Simulation summary

| compound | case | functional | remark | energy above the wurtzite phase [meV per formula unit] |
|---|---|---|---|---|
| B1-phase Al0.75Sc0.25N with Gd occupying 4.17% of cation sites | fully relaxed, single Al34Sc12Gd2N48 SQS | r²SCAN+rVV10 | this method missed its lab check | 217.8 |
| Li+B co-substituted ZnO in the zinc blende structure (cation site fractions: Li 16.7%, B 16.7%) | fully relaxed, single Zn32Li8B8O48 SQS | r²SCAN+rVV10 | not checked against measurements | -0.7 |
| Mg+Hf co-substituted rocksalt Al0.67Sc0.33N (cation-site fractions: 8.33% Mg, 8.33% Hf) | fully relaxed, single Al24Sc16Hf4Mg4N48 SQS | r2SCAN meta-GGA | the same calculation in r2SCAN+rVV10 missed its lab check | 47.6 |
| B3-type AlN with Er at 8.33% cation-site occupancy | fully relaxed, single Al44Er4N48 SQS | r²SCAN+rVV10 | not checked against measurements | 59.7 |